DFT results

formula	space group	case	method	result
NiSi	Pnma, no. 62	pair of substitutional Ge on the Si site and off-centre substitutional O on the Ni site, MnP prototype, 96-site cell, pair distance d = 2.86 Å vs 2.39 Å between their ideal sites, no host neighbors in common, O 3-fold coordinated by Si	r2SCAN	excess relaxation volume of the pair over the two separated defects combined -0.5 Å^3; maximum host-atom displacement 0.32 Å; Bader charge on Ge 0.27 e; shortest germanium-nickel distance 2.32 Å; displacement of Ge from the ideal lattice site 0.08 Å; Bader charge on O -1.73 e
Ru	P63/mmc, no. 194	pair of Si atoms, each substituting for Ru,, separated by 4.69 Å, their lattice sites by 4.69 Å, 2 host atoms adjacent to both, 96-site supercell	r2SCAN	excess relaxation volume of the pair over the two separated defects combined -0.1 Å^3; maximum host-atom displacement 0.02 Å; q_Bader(Si), lower of 2 distinct values 0.33 e; net Bader charge of silicon, the higher of its 2 different values 0.34 e; shortest silicon-ruthenium distance 2.64 Å; displacement of Si from the ideal lattice site 0.01 Å
Mo	Im-3m, no. 229	Mn_Mo + O_i defect complex, 108-site supercell, pair separation 3.90 Å, 1 common host neighbor, O coordinated by 6 Mo	r2SCAN	excess relaxation volume of the pair over the two separated defects combined -0.2 Å^3; maximum host-atom displacement 0.38 Å; Bader charge on Mn 0.24 e; shortest manganese-molybdenum distance 2.63 Å; displacement of Mn from the ideal lattice site 0.07 Å; Bader charge on O -1.27 e
Co	Fm-3m, no. 225	Mn_Co + O_i defect complex, 108-site supercell, 3.98 Å separation, 1 shared host neighbour, O coordinated by 6 Co, parallel moments	r2SCAN	excess relaxation volume of the pair over the two separated defects combined 0.1 Å^3; maximum host-atom displacement 0.17 Å; Bader charge on Mn 0.49 e; shortest manganese-cobalt distance 2.43 Å; displacement of Mn from the ideal lattice site 0.05 Å; Bader charge on O -1.16 e
Ir	Fm-3m, no. 225	pair of hydrogen and nitrogen interstitials, supercell: 108 sites, separation: 4.12 Å, shared host neighbors: none, Ir neighbors: 6 for H, 4 for N	r2SCAN	excess relaxation volume of the pair over the two separated defects combined 0.0 Å^3; maximum host-atom displacement 0.24 Å; Bader charge on H 0.00 e; shortest hydrogen-iridium distance 1.89 Å; Bader charge on N -0.85 e; shortest nitrogen-iridium distance 1.91 Å